With r²SCAN, we obtain for AlAsO<sub>4</sub> (I-4, tetragonal) a calculated density of 2.82 g/cm3, an E<sub>compound</sub> − E<sub>competing</sub> phases of 13 meV/atom and a crystal binding energy relative to isolated atoms of 5.13 eV atom⁻¹. Experimentally, AlAsO4 (trigonal, P3121) has a density of 3.36 g/cm³ (293 K, X-ray density). Calculations on RbBaYWO<sub>6</sub> (P4<sub>2</sub>/mmc, tetragonal) with strained cells' levels (r2SCAN, without spin-orbit coupling) yield a conduction-band deformation potential of 0.5 eV. Calculations on r-BS with r2SCAN+rVV10 yield a calculated density of 2.59 g/cm3, an E<sub>compound</sub> − E<sub>competing</sub> phases of -43 meV/atom and a crystal binding energy relative to isolated atoms of 5.18 eV atom⁻¹. Calculations on Sc<sub>3</sub>B<sub>3</sub>N (C2/m, monoclinic) (spin-orbit: if heavy) with phonons alone in r2SCAN, at 300 K yield an intrinsic (phonon-limited) resistivity ρ<sub>e</sub>-ph at T = 300 K (r²SCAN plus SOC correction, if any) of 44.39 micro-ohm cm and an electron mean free path λ at 300 K (r2SCAN, with any SOC correction) of 7.6 nm. With AMSET without the carriers' screening of phonons (r2SCAN's bands fitted to HSE06's, with spin-orbit coupling), we obtain for ScTeSe (P-1, triclinic) (temperature: 600, bands: hse06, carriers: electrons, doping: 19) a μ<sub>n</sub> at 600 K from AMSET of 71 cm²/(V s), an AMSET electron mobility along the second-best axis at 600 K of 3 cm²/(V s), a relative contribution of polar optical phonons to electron scattering in the pure crystal at 600 K of 56 %, a 1/τ<sub>POP</sub> (electrons, pure crystal, 600 K) of 68.7 per ps, an electron drift mobility μ computed using AMSET at a carrier density of 10¹⁹ cm⁻³ and 600 K of 63 cm²/(V s) and an electrical conductivity at an electron concentration of 10¹⁹ cm⁻³ and 600 K (AMSET) of 101 S/cm. Calculations on Be3CoS4 (P-43m) (temperature: 300) with r²SCAN yield a Γ<sub>4ph</sub>/Γ<sub>total</sub> of heat-carrying phonons at 300 K (r2SCAN, BTE) of 5.4 % and a phonon mean free path at 50% cumulative lattice thermal conductivity at 300 K (BTE, r2SCAN) of 193.3 nm. With HSE, we obtain for Mg3CdSe4 (P-43m) a calculated min. direct gap of 3.03 eV and a calculated E<sub>g</sub>^SOC of 2.90 eV. With r²SCAN, we obtain for Sr<sub>2</sub>PaP<sub>3</sub> (Immm, orthorhombic) a high-frequency dielectric constant ε<sub>∞</sub> (r2SCAN) of 10.71.